{"compound": "KBaYSi2O7", "space_group": "P21/c, no. 14", "system": "N replacing O (N(O)), Wyckoff position 4e (0.18, 0.7, 0.76), at the chemical potential limit most favorable to the defect", "method": "r2SCAN with HSE06 band edges", "remark": "further charges may be stable", "formation energy with Fermi level in mid gap [eV]": 1.37}
{"compound": "YAsO3", "space_group": "R-3, no. 148", "method": "r2SCAN+rVV10", "exfoliation energy [meV/Å²]": 18.3, "exfoliation energy [meV/atom]": 57, "layer ionisation energy [eV]": 6.36, "layer electron affinity [eV]": 1.22}